{"formula": "adsorbed atomic fluorine on (0001)-oriented Co bearing a complete hydrogen adlayer in fcc hollows", "case": "coverage of 1.19 × 10¹⁴ cm⁻²", "xc": "rev-vdW-DF2", "remark": "at best metastable, as a reacted form is lower in r2SCAN+rVV10", "shortest F_ads–Co_surf bond distance [Å]": 2.09}
{"formula": "MgGa2", "sg": "P63/mmc", "case": "DFT-r2SCAN optimised crystal structure", "xc": "HSE06 + Boltzmann transport with a constant mean free path", "remark": "the same calculation in r2SCAN missed its lab check", "apparent carrier concentration from the magnitude of the mean Hall coefficient at 295 K [×10²² cm⁻³]": 1.49, "Hall mobility μH at 295 K per nanometer of mean free path [cm2/V·s]": 2.52}
{"formula": "gas-phase dissociation ZrCp(NH2)3⁻ → Zr(NH2)3 + Cp⁻", "xc": "ωB97M-V//ωB97X-D3(BJ)", "remark": "not checked against measurements; more diffuse functions might bind the anion more; the ion is at best metastable", "D(0 K) [eV]": 1.94}
{"formula": "(100)-(2×1) Si0.5Ge0.5 with one H on each dimer atom", "case": "etch step (*Ge)2(*GeH)SiF + HF(g) → (*Ge)2SiF2 + *GeH2 (HF breaking the Si-Ge dimer bond), bonded neighbors of one Si in the initial state: F (1.61 Å), Ge (2.38 Å), Ge (2.39 Å), Ge (2.45 Å), lateral cell area 1.22 nm²", "xc": "ωB97M-V//r2SCAN+rVV10", "remark": "r2SCAN+rVV10 missed its lab check on barriers; one random arrangement of the alloy", "Ea from the adsorbed state [eV]": 1.45, "relative energy of the transition state, with the separated reactants as zero [eV]": 1.15, "Eb,rev [eV]": 2.67}
{"formula": "La2O3", "sg": "P-3m1", "case": "A-type structure, in tension along [0001], other stresses relaxed", "xc": "PBEsol", "remark": "not checked against measurements", "engineering strain at the peak of the tensile stress–strain curve [%]": 15}
{"formula": "zinc blende gallium arsenide", "sg": "F-43m", "case": "Hf atom occupying a Ga lattice site (Hf_Ga), spin state with total moment 0 μB for defect charge +1 and 1 μB for defect charge 0", "xc": "HSE06 + one-dimensional multiphonon theory", "remark": "other routes probably dominate; such values missed their lab check badly, and real capture can be far faster", "electron-capture cross section of the +1 charge state at 300 K, direct multiphonon process [cm²]": 3.4e-20, "electron-capture cross section of the +1 charge state at 150 K, direct multiphonon process [cm²]": 8.6e-20, "electron-capture cross section of the +1 charge state at 450 K, direct multiphonon process [cm²]": 2e-20, "electron capture coefficient Cn at 300 K by direct multiphonon capture, initial charge state +1 [cm³/s]": 1.6e-12, "activation energy of the electron capture cross-section near 300 K, charge state +1 [eV]": -0.03}
{"formula": "wurtzite AlN with 4.17% Ca and 4.17% Si on the cation sublattice", "case": "cell and ions relaxed to zero stress, single Al44Ca2Si2N48 SQS cell", "xc": "PBEsol", "c-axis longitudinal acoustic velocity with piezoelectric stiffening [km/s]": 10.55}
{"formula": "vacuum-separated ZrO2 (111) slab containing 5 cation planes and constructed from the non-centrosymmetric orthorhombic structure (space group Pca2_1)", "case": "c-axis polarization, 3 NH3 added to each side of the slab, in-plane cell area 46 Å²", "xc": "LDA on r2SCAN+rVV10 geometries", "remark": "not checked against measurements; sensitive to the arrangement of H", "E_vac at the face with positive polarisation charge referenced to E_vac at the face with negative polarisation charge [eV]": -1.19}